Task: estimate the DFT (r2SCAN) result for AlTi3N2 (P63/mmc).
Answer: critical temperature T$_c$ (Coulomb pseudopotential μ* = 0.10) 5.7 K and critical temperature T$_c$ (Coulomb pseudopotential μ* = 0.16) 1.8 K

Q: What does PBEsol+SOC give for η-AuSn$_4$ (Ccce, No. 68)?
A: The critical temperature T$_c$ (Coulomb pseudopotential μ* = 0.10) is 2.6 K and the critical temperature T$_c$ (Coulomb pseudopotential μ* = 0.16) is 1.3 K.

Q: What does PBEsol+SOC give for tetragonal Pd$_2$SiSnSr (P4/nmm, No. 129)?
A: The critical temperature T$_c$ (Coulomb pseudopotential μ* = 0.10) is 2.2 K and the critical temperature T$_c$ (Coulomb pseudopotential μ* = 0.16) is 0.92 K.

Task: estimate the DFT (PBEsol) result for Zr2S (Pnnm).
Answer: critical temperature T$_c$ (Coulomb pseudopotential μ* = 0.10) 0.69 K and critical temperature T$_c$ (Coulomb pseudopotential μ* = 0.16) 0.00 K